DFT results

the reaction Ir(EtCp)(chd)* → Ir(cyclo[C(CHCH3)CHCHCHCH])(chd)* + H* on Ir(211) precovered with 7.7 O per nm², 1.82 nm² cell, chd: 1,3-cyclohexadiene / harmonic transition-state theory on RPBE//rev-vdW-DF2 (remark: DFT didn't follow the whole path; may be too fast, as any rise to the separated fragments isn't counted) / log10 of the forward rate coefficient in s⁻¹ at 200 °C: -19.0 / log10 of the forward rate coefficient in s⁻¹ at 300 °C: -13.9 / log10 of the forward rate coefficient in s⁻¹ at 400 °C: -10.3 / log10 of the reactive uptake coefficient at 300 °C, excluding site blocking by the layer: -32.5
Ru(C2H5)(CO)2* → Ru(C2H5)(CO)* + CO* on Ru(10-11) / harmonic transition-state theory on optB88-vdW//rev-vdW-DF2 (remark: the same calculation in rev-vdW-DF2 missed its lab check on barriers) / log10 of the forward rate coefficient in s⁻¹ at 200 °C: 12.2 / log10 of the forward rate coefficient in s⁻¹ at 300 °C: 12.3 / log10 of the forward rate coefficient in s⁻¹ at 400 °C: 12.4 / log10(k_rev/s⁻¹) at 300 °C, per site at unit coverages: 10.3
CCO(ads) → CO(ads) + C(ads) on Mo(110) / harmonic transition-state theory on rev-vdW-DF2 (remark: this method missed its lab check on barriers) / log10 of the forward rate coefficient in s⁻¹ at 200 °C: 4.9 / log10 of the forward rate coefficient in s⁻¹ at 300 °C: 6.4 / log10 of the forward rate coefficient in s⁻¹ at 400 °C: 7.5 / log10(k_rev/s⁻¹) at 300 °C, per site at unit coverages: 3.0
surface reaction CF3CO_ads → CF3_ads + CO_ads on Rh(111) with a N precoverage of 4.0 × 10¹⁴ atoms/cm², in-plane cell area 1.01 nm² / harmonic transition-state theory on optB88-vdW//rev-vdW-DF2 (remark: the same calculation in rev-vdW-DF2 missed its lab check on clean surfaces' barriers) / log10 of the forward rate coefficient in s⁻¹ at 200 °C: -2.0 / log10 of the forward rate coefficient in s⁻¹ at 300 °C: 0.7 / log10 of the forward rate coefficient in s⁻¹ at 400 °C: 2.7 / log10(k_rev/s⁻¹) at 300 °C, per site at unit coverages: -8.3
F–H bond scission of HF* to F* + H* over the Si termination of tetragonal MoSi2(112) / harmonic transition-state theory on r2SCAN+rVV10//rev-vdW-DF2 (remark: the same calculation in rev-vdW-DF2 missed its lab check on barriers; the surface itself rearranges) / log10 of the forward rate coefficient in s⁻¹ at 200 °C: 9.1 / log10 of the forward rate coefficient in s⁻¹ at 300 °C: 9.5 / log10 of the forward rate coefficient in s⁻¹ at 400 °C: 9.8 / log10(k_rev/s⁻¹) at 300 °C, per site at unit coverages: -8.5 / reactive sticking coefficient at 300 °C (log10): -1.8